Simulation summary

PBE+U run on EuDyCuS3 in Pnma, orthorhombic finished: unit-cell parameter a = 10.29 Å, b lattice parameter = 3.931 Å, length of lattice vector c = 12.97 Å
GGA-PBE run on MoMn4Fe18B6 in F-43m, cubic finished: volume = 10.1 Å³ per atom
PBE+D3(BJ) run on CdI2-type TiTe2 (remark: doubtful) finished: bulk resistivity × MFP, c direction = 45.94 10⁻¹⁶ Ω m²
GW (G0W0 from PBE) run on MgHgS2 in P-4m2, -2.4% biaxial strain in the (001) plane finished: computed direct band gap = 1.972 eV
GGA-PBE run on WMoGeSi3 in P4mm, tetragonal, +3.6% (001) biaxial strain, out-of-plane dimension fixed finished: electronic DOS in a window of about ±0.4 eV centered on the Fermi energy = 0.163 states/eV per atom, E_strain = 50.07 meV per atom, average of the two in-plane principal stresses (tension taken as positive) = 14.68 GPa
revPBE run on CoSe in P63/mmc, on the lattice of TiSe finished: net magnetic moment μ = 0.76 μ_B/atom
rev-vdW-DF2 run on SnReSe4 in P2/m, monoclinic finished: mass density = 7.404 g/cm^3, average distance from each atom to its closest neighbor = 2.556 Å, unit-cell parameter a = 5.575 Å, b lattice parameter = 3.623 Å, length of lattice vector c = 6.903 Å, angle between the a and c axes of the conventional cell = 92.96 degrees
GGA-PBE run on CuMnP in P4/nmm, tetragonal finished: net magnetic moment μ = 0.00 μ_B/atom